Calculated properties

Ti4Nb4Rh [I4/mmm] / r2SCAN / average Bader charge of Ti: 0.90 e / average Bader charge of Nb: -0.43 e / average Bader charge of Rh: -1.86 e
NbPtCu4 [F-43m] / r2SCAN / average Bader charge of Nb: 1.43 e / average Bader charge of Pt: -0.97 e / average Bader charge of Cu: -0.12 e
Ni2 O6 Sr1 Te1 [R3] / r²SCAN+U / average Bader charge of Sr: 1.62 e / average Bader charge of Ni: 1.36 e / average Bader charge of Te: 3.36 e / average Bader charge of O: -1.28 e
Ca3 La2 Ru2 [C2/m] / r2SCAN / average Bader charge of Ca: 1.07 e / average Bader charge of La: 0.63 e / average Bader charge of Ru: -2.25 e
Bi2 Mg2 Zn1 [Ibam] / r²SCAN+rVV10 / average Bader charge of Mg: 1.52 e / average Bader charge of Zn: -0.13 e / average Bader charge of Bi: -1.45 e
Br7 Ce2 Na2 [Imm2] / r²SCAN+U / average Bader charge of Na: 0.90 e / average Bader charge of Ce: 1.80 e / average Bader charge of Br: -0.77 e
Ge3 Ir4 Ni1 Y2 [P-4m2] / r2SCAN / average Bader charge of Y: 1.84 e / average Bader charge of Ni: 0.05 e / average Bader charge of Ir: -1.16 e / average Bader charge of Ge: 0.30 e
Pd4AgS [C2/c] / r2SCAN / average Bader charge of Pd: 0.04 e / average Bader charge of Ag: 0.11 e / average Bader charge of S: -0.28 e
At1 Mn1 O2 Sb1 [P21/m] / r²SCAN+rVV10 / average Bader charge of Mn: 1.37 e / average Bader charge of Sb: 1.84 e / average Bader charge of O: -1.34 e / average Bader charge of At: -0.53 e
Ca2 Ni1 Pd3 [R-3m] / r2SCAN / average Bader charge of Ca: 1.35 e / average Bader charge of Ni: -0.29 e / average Bader charge of Pd: -0.80 e
C2 Ga2 Nb1 Ta3 [P3m1] / r2SCAN / average Bader charge of Ta: 1.35 e / average Bader charge of Nb: 1.26 e / average Bader charge of Ga: -0.68 e / average Bader charge of C: -1.97 e
Cs4 Np1 O5 [I4] / r²SCAN+U / average Bader charge of Cs: 0.83 e / average Bader charge of Np: 2.69 e / average Bader charge of O: -1.20 e
Cu6 Ga1 Ge1 [Pmm2] / r2SCAN / average Bader charge of Cu: -0.02 e / average Bader charge of Ga: 0.22 e / average Bader charge of Ge: -0.09 e
Cr2 Mn3 O8 [C2/m] / r²SCAN+U / average Bader charge of Mn: 1.87 e / average Bader charge of Cr: 1.89 e / average Bader charge of O: -1.18 e
Ru5Pt [P-62m] / r2SCAN / average Bader charge of Ru: 0.11 e / average Bader charge of Pt: -0.54 e
Ni14 W1 Zn1 [P4/mmm] / r2SCAN / average Bader charge of W: 0.78 e / average Bader charge of Ni: -0.08 e / average Bader charge of Zn: 0.39 e
Co3 Y4 [R-3m] / r2SCAN / average Bader charge of Y: 1.32 e / average Bader charge of Co: -1.76 e
Br8 Cd3 Cs2 [C2/m] / r²SCAN+rVV10 / average Bader charge of Cs: 0.86 e / average Bader charge of Cd: 1.10 e / average Bader charge of Br: -0.63 e
Ba3 In3 Pd1 Sn2 [P-62m] / r2SCAN / average Bader charge of Ba: 1.18 e / average Bader charge of Pd: -0.92 e / average Bader charge of In: -0.15 e / average Bader charge of Sn: -1.09 e
Cu1 Ni2 Sc4 Zn1 [R-3m] / r2SCAN / average Bader charge of Sc: 1.48 e / average Bader charge of Ni: -1.65 e / average Bader charge of Cu: -1.41 e / average Bader charge of Zn: -1.21 e
Ge2 N2 O1 [Cmc21] / r2SCAN / average Bader charge of Ge: 2.28 e / average Bader charge of O: -1.29 e / average Bader charge of N: -1.63 e
Sr2ZnNbO6 [C2/m] / r2SCAN / average Bader charge of Sr: 1.64 e / average Bader charge of Zn: 1.49 e / average Bader charge of Nb: 2.79 e / average Bader charge of O: -1.26 e
Pt5Cu [Cmmm] / r2SCAN / average Bader charge of Pt: -0.10 e / average Bader charge of Cu: 0.50 e
Au8 Ga2 In1 [C2/m] / r2SCAN / average Bader charge of Au: -0.30 e / average Bader charge of In: 0.87 e / average Bader charge of Ga: 0.77 e